Calculated properties

At the PET-MAD-S 1.6 (machine-learned potential) level, Pb<sub>2</sub>SbVO<sub>6</sub> [Amm2, #38] (biaxial ε<sub>∥</sub> = +0.75%, (100) plane) shows a mean atomic volume of 18 Å³/atom.

At the PBE level, W<sub>2</sub>GeSiO<sub>8</sub> [P3m1, #156] (remark: doubtful) shows a N(E) within ~0.4 eV of E<sub>F</sub> of 0.269 states/eV per atom.